Calculations on AgBC4P2N2 [Cmm2] with MS0 (remark: doubtful: the cell and its end members may not have kept one structure) yield an energy of mixing from AgBC4N4 and AgBC4P4 in the P-43m structure of -31.82 meV/atom.